Simulation summary

- (110) surface of molybdenum with a 2×1 superstructure of oxygen in threefold hollows at half-monolayer coverage, surface Mo atom (bonded to 2 O and 10 Mo, and to N of the adsorbate; 1.0 Å below the adsorbate-free surface's top heavy atom) beside intact adsorbed SiMe2(NMe2)2, coverage 0.89 × 10¹⁴ cm⁻²: PBEsol ΔSCF on r2SCAN+rVV10 geometries (remark: its lab check passed, but had no case like this) Mo 3d5/2 binding energy (referenced to the Fermi level, calibrated to one measured line) 228.32 eV, molybdenum 3d5/2 core-electron binding energy shift (ΔCEBE) from the same level in the substrate 0.42 eV